Calculations on gaseous SbCl2(NEt2) (name: dichloro(diethylamido)antimony) with ωB97X-D3(BJ) yield an antimony–chlorine distance (centre to ligand) of 2.343 Å, a Sb–N distance of 1.963 Å, a Cl-Sb-Cl bond angle of 93 degrees, a minimum Cl-Sb-N angle of 97 degrees and a ∠(Cl–Sb–N)_max of 99 degrees.